DFT results

HISS + transition-state theory with r2SCAN prefactors gives an O vacancy in amorphous In-Ga-Zn oxide (In:Ga:Zn = 3:2:1) (174-atom sample no. 5) (remark: a learned potential made the glass; not checked against measurements) an activation energy E$_a$ for diffusion of the defect with charge +2 between 100 and 400 °C of 1.31 eV and a log10 of the frequency factor D$_0$ for diffusion in cm²/s, charge +2, 100–400 °C of -1.5.